Computed values

gas-phase dissociative ionization e⁻ + Cu(OMe) → Cu + OCH3⁺ (rearranged) + 2 e⁻; CCSD(T)//ωB97X-D3(BJ) (remark: not checked against measurements); thermochemical threshold Eth(0 K): 9.80 eV
gas-phase ion-pair dissociation e⁻ + SnF4(OH2) → SnF3(OH2)⁺ + F⁻ + e⁻; ωB97M-V//ωB97X-D3(BJ) (remark: not checked against measurements); thermochemical threshold Eth(0 K): 9.63 eV
gas-phase dissociative ionization e⁻ + PtMe(cod) → PtMe + cod⁺ + 2 e⁻, cod: 1,5-cyclooctadiene; B2GP-PLYP-D3(BJ)//ωB97X-D3(BJ) (remark: not checked against measurements); thermochemical threshold Eth(0 K): 10.90 eV
gas-phase ion-pair formation e⁻ + InH(OMe)2 → InH(OMe)⁻ + OCH3⁺ (rearranged) + e⁻; r2SCAN-D4//ωB97X-D3(BJ) (remark: not checked against measurements); thermochemical threshold Eth(0 K): 8.56 eV
gas-phase dissociative electron attachment e⁻ + ZrMeCl3 → ZrCl3 + CH3⁻; CCSD(T)//ωB97X-D3(BJ) (remark: not checked against measurements); thermochemical threshold Eth(0 K): 2.94 eV
gas-phase ion-pair dissociation e⁻ + MnI2 → MnI⁺ + I⁻ + e⁻; r2SCAN-D4//ωB97X-D3(BJ) (remark: not checked against measurements); thermochemical threshold Eth(0 K): 7.85 eV
the gas-phase dissociative ionization e⁻ + Si(nPr)(OMe) → Si(nPr) + OCH3⁺ (rearranged) + 2 e⁻; PBE0-D3(BJ)//ωB97X-D3(BJ) (remark: not checked against measurements); thermochemical threshold Eth(0 K): 11.79 eV
the gas-phase dissociative ionization e⁻ + SiFCl → SiCl⁺ + F + 2 e⁻; B2GP-PLYP-D3(BJ)//ωB97X-D3(BJ) (remark: not checked against measurements); thermochemical threshold Eth(0 K): 13.55 eV
electron-impact dissociative attachment of SiHBr gas forming SiBr and H⁻; B2GP-PLYP-D3(BJ)//ωB97X-D3(BJ) (remark: not checked against measurements); thermochemical threshold Eth(0 K): 2.47 eV
electron-impact dissociative attachment of GeH2F2 gas forming GeH2F and F⁻; PBE0-D3(BJ)//ωB97X-D3(BJ) (remark: not checked against measurements); thermochemical threshold Eth(0 K): 2.14 eV
appearance of O⁺ from gaseous SbOF under electron impact (co-products: SbF + 2 e⁻); ωB97M-V//ωB97X-D3(BJ) (remark: not checked against measurements); thermochemical threshold Eth(0 K): 18.38 eV
gas-phase dissociative electron attachment e⁻ + HfCp2H → HfCpH⁻ + Cp; ωB97M-V//ωB97X-D3(BJ) (remark: not checked against measurements); thermochemical threshold Eth(0 K): 4.56 eV
the gas-phase dissociative electron attachment e⁻ + W(O)H → WH⁻ + O; B2GP-PLYP-D3(BJ)//ωB97X-D3(BJ) (remark: not checked against measurements; spin-contaminated); thermochemical threshold Eth(0 K): 6.53 eV
dissociative ionization of gaseous YO by electron impact to give Y + O⁺ + 2 e⁻; CCSD(T)//ωB97X-D3(BJ) (remark: not checked against measurements; an atom's spin-orbit lowering may be too small); thermochemical threshold Eth(0 K): 20.66 eV
gas-phase dissociative electron attachment e⁻ + BMe2(SMe) → BMe(SMe)⁻ + CH3; B2GP-PLYP-D3(BJ)//ωB97X-D3(BJ) (remark: not checked against measurements); thermochemical threshold Eth(0 K): 3.84 eV
reaction SiH3(SH)(g) + e⁻ → SiH3(g) + SH⁺(g) + 2e⁻; ωB97M-V//ωB97X-D3(BJ) (remark: not checked against measurements); thermochemical threshold Eth(0 K): 14.15 eV
Fe(allyl)(g) + e⁻ → Fe(g) + allyl⁻(g); CCSD(T)//ωB97X-D3(BJ) (remark: not checked against measurements; a ground state's spin is unsure); thermochemical threshold Eth(0 K): 0.85 eV
electron-impact dissociative attachment of H3PO3 gas forming HOPHO2 and H⁻, parent molecule: phosphonic acid; ωB97M-V//ωB97X-D3(BJ) (remark: not checked against measurements); thermochemical threshold Eth(0 K): 4.14 eV
gas-phase dissociative electron attachment e⁻ + Pd(allyl) → Pd⁻ + allyl; PBE0-D3(BJ)//ωB97X-D3(BJ) (remark: not checked against measurements); thermochemical threshold Eth(0 K): 1.11 eV
dissociative ionization of gaseous SnS by electron impact to give Sn + S⁺ + 2 e⁻; B2GP-PLYP-D3(BJ)//ωB97X-D3(BJ) (remark: not checked against measurements; an atom's spin-orbit lowering may be too small); thermochemical threshold Eth(0 K): 15.13 eV
the gas-phase dissociative ionization e⁻ + ZrF2(NMe2) → ZrF(NMe2)⁺ + F + 2 e⁻; PBE0-D3(BJ)//ωB97X-D3(BJ) (remark: not checked against measurements); thermochemical threshold Eth(0 K): 12.94 eV
gas-phase ion-pair dissociation e⁻ + TaOF3 → TaF3⁺ + O⁻ + e⁻; ωB97M-V//ωB97X-D3(BJ) (remark: not checked against measurements); thermochemical threshold Eth(0 K): 14.59 eV
InFBr⁺ + F + 2e⁻ channel in electron ionization of gaseous InF2Br; PBE0-D3(BJ)//ωB97X-D3(BJ) (remark: not checked against measurements); thermochemical threshold Eth(0 K): 12.59 eV
the gas-phase ion-pair formation e⁻ + Rh(OH)2 → Rh(OH)⁺ + OH⁻ + e⁻; ωB97M-V//ωB97X-D3(BJ) (remark: not checked against measurements; a ground state's spin is unsure); thermochemical threshold Eth(0 K): 9.94 eV
reaction WCl3(NH2)(g) + e⁻ → WCl3(g) + NH2⁺(g) + 2e⁻; CCSD(T)//ωB97X-D3(BJ) (remark: not checked against measurements); thermochemical threshold Eth(0 K): 14.67 eV
gas-phase dissociative electron attachment e⁻ + Si(nPr)(OMe)3 → Si(nPr)(OMe)2 + OCH3⁻; B2GP-PLYP-D3(BJ)//ωB97X-D3(BJ) (remark: not checked against measurements); thermochemical threshold Eth(0 K): 3.73 eV
gas-phase ion-pair formation e⁻ + Te(OMe)2 → Te(OMe)⁻ + OCH3⁺ (rearranged) + e⁻; ωB97M-V//ωB97X-D3(BJ) (remark: not checked against measurements); thermochemical threshold Eth(0 K): 7.60 eV
the gas-phase dissociative electron attachment e⁻ + AlCpH → AlH + Cp⁻; B2GP-PLYP-D3(BJ)//ωB97X-D3(BJ) (remark: not checked against measurements); thermochemical threshold Eth(0 K): 0.32 eV
gas-phase dissociative ionization e⁻ + GeH2Ph → GeH2 + Ph⁺ + 2 e⁻; PBE0-D3(BJ)//ωB97X-D3(BJ) (remark: not checked against measurements); thermochemical threshold Eth(0 K): 10.95 eV
gas-phase dissociative electron attachment e⁻ + GeMe(OMe) → Ge(OMe) + CH3⁻; CCSD(T)//ωB97X-D3(BJ) (remark: not checked against measurements); thermochemical threshold Eth(0 K): 2.75 eV
gas-phase dissociative ionization e⁻ + SnCpCl3 → SnCl3 + Cp⁺ + 2 e⁻; PBE0-D3(BJ)//ωB97X-D3(BJ) (remark: not checked against measurements); thermochemical threshold Eth(0 K): 10.37 eV
gas-phase dissociative ionization e⁻ + MoMe(CO)2 → Mo(CO)2⁺ + CH3 + 2 e⁻; PBE0-D3(BJ)//ωB97X-D3(BJ) (remark: not checked against measurements); thermochemical threshold Eth(0 K): 9.60 eV